YAu, (100)-oriented film, about 11 Å thick, with Ag for the outermost Au / DFT (PBEsol) / electron work function: 3.38 eV
Ni12P5 in P-1, neutral P interstitial, 34-atom cell / r2SCAN meta-GGA / maximum host-atom displacement Δr_max: 0.405 angstrom
WCo3 in Pmmn / r2SCAN meta-GGA / cell length a: 4.090 angstrom / unit-cell edge length b: 5.076 angstrom / c-axis lattice parameter: 4.400 angstrom / calculated density: 13.11 g/cm³ / mean nearest-neighbour distance: 2.491 angstrom / min. internuclear distance: 2.481 angstrom
MgSc2Ir in P4/mmm / HSE06 hybrid DFT / calculated band gap: 0.00 eV
L10 AuCu in P4/mmm / r2SCAN+SOC / density of states within about 0.4 eV of the Fermi energy: 0.287 states/eV per atom
CsNiF3 (cesium nickel fluoride) in R3m / r2SCAN meta-GGA / cell length a: 6.136 angstrom / c-axis lattice parameter: 22.22 angstrom
ZrSSe in P2/m, neutral vacancy on the Zr sublattice (next to 2 S and 4 Se), 24-atom cell / r2SCAN+D3(BJ) / average outward displacement of the defect's nearest neighbors: -0.339 angstrom / maximum host-atom displacement Δr_max: 0.754 angstrom
Zr3N4 (zirconium(IV) nitride) in R-3m, P substitutional on N (3-fold site), 1 in 28 / DD-r2SCANH / calculated widest DOS gap near the Fermi level EF: 1.938 eV / calculated energy separation between the highest filled and lowest empty states: 1.938 eV; vs experiment: undoped Zr3N4 (cubic Th3P4 type, I-43d): band gap = 1.6 eV (direct; spectroscopy combined with theory, soft X-ray spectroscopy)